DFT results

Calculations on a C atom (in C5CrO5; bonded to O and Cr; one of 5 alike) of the adsorbed product of the step Cr(CO)6 → Cr(CO)5* + CO on (0001)-oriented β-Si3N4 with surface concentrations of 6.0 × 10¹⁴ NH2/cm² and 6.0 × 10¹⁴ NH/cm² (coverage = 0.67/nm2) with r2SCAN ΔSCF on r2SCAN+rVV10 geometries (remark: not checked against measurements; the product may have lower forms) yield an initial-state effect on the carbon 1s binding-energy shift with respect to C bound to O and Cr in gas-phase Cr(CO)6 of -1.65 eV.
With r2SCAN ΔSCF on r2SCAN+rVV10 geometries, we obtain for a C atom (in C4H10Al; bonded to 2 H, C and Al; one of 2 alike) of the adsorbed product of the step O-H* + AlEt3 → O-AlEt2* + C2H6 on hydroxylated hexagonal La2O3(0001), with 10.0 OH per nm² (coverage 0.83 per nm²) (remark: not checked against measurements; one of several forms of this termination; the surface is metastable, as it has a lower form; the product may have lower forms) a ΔEIS(C 1s) relative to C bonded to 2 H, C and Al in gaseous AlEt3 of -1.03 eV.
Calculations on a C atom (bonded to 2 O, and to O of the surface) of intact adsorbed CO2 on hydroxylated wurtzite ZnO(0001), with 5.6 bridging OH per nm² (coverage 0.92 per nm²) with r2SCAN ΔSCF on r2SCAN+rVV10 geometries (remark: not checked against measurements; the slab has an unscreened polarization field; a bond of the surface opens) yield an initial-state C 1s chemical shift referenced to C bonded to 2 O atoms in the free CO2 molecule of -2.42 eV.
With r2SCAN ΔSCF on r2SCAN+rVV10 geometries, we obtain for a C atom (in C5H5Mg; bonded to H, 2 C and Mg; one of 5 alike) of the adsorbed product of the step N-H* + MgCp2 → N-Mg(C5H5)* + CpH on NH-terminated TiN(111) (1 ML of NH on the sites of the next N layer) (coverage = 1.08/nm2) (remark: not checked against measurements; an idealized termination; the product may have lower forms) an initial-state part of the C 1s shift (relative to C bonded to H, 2 C and Mg in gaseous MgCp2, after adding the adsorbate-free surface's work function) of -1.06 eV.
Calculations on a C atom (in C6H18N3Ti; bonded to 3 H and N; one of 6 alike) of the adsorbed product of the step Ti(NMe2)4 → Ti(NMe2)3* + NMe2* on clean (111) surface of nickel (coverage = 1.20/nm2) with r2SCAN ΔSCF on r2SCAN+rVV10 geometries (remark: not checked against measurements; the product may have lower forms) yield an initial-state part of the C 1s shift (relative to C bonded to 3 H and N in gaseous Ti(NMe2)4, a mean over 8 such atoms, after adding the adsorbate-free surface's work function) of 1.58 eV.
Calculations on a C atom (bonded to 3 H and C; one of 3 alike) of intact adsorbed (2,4-dimethylpentadienyl)(ethylcyclopentadienyl)ruthenium on clean (110) surface of molybdenum (coverage = 0.89/nm2) with r2SCAN ΔSCF on r2SCAN+rVV10 geometries (remark: not checked against measurements; partly dissociated, with a bond stretched by over 18%) yield an initial-state part of the C 1s shift (relative to C bonded to 3 H and C in gaseous Ru(EtCp)(dmpd), C-C 1.50 Å, after adding the adsorbate-free surface's work function) of 1.39 eV.
Calculations on a C atom (bonded to H and 2 C; C-C 1.36 to 1.48 Å) of intact adsorbed Pt(MeCp)Me3 on bare Ge(100), with buckled dimers (p(2×2)) (coverage 0.78 per nm²) with r2SCAN ΔSCF on r2SCAN+rVV10 geometries (remark: not checked against measurements; partly dissociated, with a bond stretched by over 18%; at best metastable, as a reacted form is lower) yield an initial-state part of the C 1s shift (relative to C bonded to H, 2 C and Pt in gaseous Pt(MeCp)Me3, 1.43, 1.43 and 2.33 Å from its heavy neighbours) of 0.63 eV.
Calculations on a C atom (in COS; bonded to O and S, and to C of the surface) of reacted COS (turned into C2H3OS (with CH3 from the slab, on Si)) on (101) face of alpha-cristobalite SiO2 with 2.4 O-bound trimethylsilyl groups and 2.4 OH groups per square nanometre (coverage = 0.61/nm2) with r2SCAN ΔSCF on r2SCAN+rVV10 geometries (remark: not checked against measurements; one of several forms of this termination; other products may be lower) yield an initial-state effect on the carbon 1s binding-energy shift with respect to C bound to O and S in gas-phase COS of -1.00 eV.
With r2SCAN ΔSCF on r2SCAN+rVV10 geometries, we obtain for a C atom (in C3NiO3; bonded to O and Ni; one of 3 alike) of the adsorbed product of the step Ni(CO)4 → Ni(CO)3* + CO on hydroxylated α-Al2O3(0001) surface with 15.3 bridging OH groups per nm² (coverage = 0.73/nm2) (remark: not checked against measurements; the product may have lower forms) an initial-state effect on the carbon 1s binding-energy shift with respect to C bound to O and Ni in gas-phase Ni(CO)4 of -1.18 eV.
Calculations on a C atom (bonded to 3 H and C) of intact adsorbed EtCOOH on bare Co(0001) (coverage 1.19 per nm²) with r2SCAN ΔSCF on r2SCAN+rVV10 geometries (remark: not checked against measurements) yield an initial-state part of the C 1s shift (relative to C bonded to 3 H and C in gaseous EtCOOH, after adding the adsorbate-free surface's work function) of 1.32 eV.
With r2SCAN ΔSCF on r2SCAN+rVV10 geometries, we obtain for a C atom (bonded to H, 2 C and Mo; C-C 1.39 to 1.42 Å, C-Mo 2.42 Å; one of 5 alike) of intact adsorbed Mo(C6H6)2 on bare W(110) (coverage 0.88 per nm²) (remark: not checked against measurements; partly dissociated, with a bond stretched by over 18%) an initial-state part of the C 1s shift (relative to C bonded to H, 2 C and Mo in gaseous Mo(C6H6)2, after adding the adsorbate-free surface's work function) of 2.17 eV.